{"compound": "AuAg3Mg4", "space_group": "Im-3m", "method": "DFT-LDA", "ΔHf [eV/atom]": -0.37}
{"compound": "AuCuSn8", "space_group": "C222", "method": "GGA-PBEsol", "ΔHf [eV/atom]": -0.07}
{"compound": "AlGaLu2O6", "space_group": "C2/m", "method": "r²SCAN", "remark": "doubtful: it includes the strain energy of another functional's geometry", "ΔHf [eV/atom]": -3.27}
{"compound": "wulfenite (MoPbO4)", "experiment": "formation enthalpy = -1053.1 kJ/mol (tetragonal, 298 K)", "method": "GGA-PBEsol", "ΔHf [eV/atom]": -1.87}
{"compound": "SrZrO3", "space_group": "Pnma", "experiment": "formation enthalpy = -1767.3 kJ/mol (298 K)", "method": "MACE-MPA-0 (machine-learned potential)", "ΔHf [eV/atom]": -3.41}
{"compound": "SrMg2N2", "space_group": "P-3m1", "method": "PBE+D3(BJ)", "remark": "doubtful: it includes the strain energy of another functional's geometry", "ΔHf [eV/atom]": -1.01}
{"compound": "perovskite SnSrO3", "space_group": "Pnma", "method": "GGA-PBEsol", "remark": "doubtful: it includes the strain energy of another functional's geometry", "ΔHf [eV/atom]": -2.32}
{"compound": "SiO2", "space_group": "P6422", "experiment": "SiO2 (alpha quartz, P3121): formation enthalpy = -910.94 kJ/mol, or -3.1471 eV/atom", "method": "RPBE", "remark": "doubtful: it includes the strain energy of another functional's geometry", "ΔHf [eV/atom]": -2.55}
{"compound": "GaAl5PN5", "space_group": "Cm", "method": "r²SCAN", "remark": "doubtful: it includes the strain energy of another functional's geometry", "ΔHf [eV/atom]": -1.14}
{"compound": "Mg6As3P", "space_group": "R-3m", "method": "PW91", "ΔHf [eV/atom]": -0.51}
{"compound": "Ti2GeO6", "space_group": "C2", "method": "SevenNet-l3i5+D3(BJ) (machine-learned potential)", "ΔHf [eV/atom]": -2.51}
{"compound": "HfSe2", "space_group": "P6_3/mmc", "system": "2D slab, 1 ML", "method": "PET-MAD-S 1.6 (machine-learned potential)", "remark": "doubtful: it includes the strain energy of another functional's geometry", "ΔHf [eV/atom]": -1.32}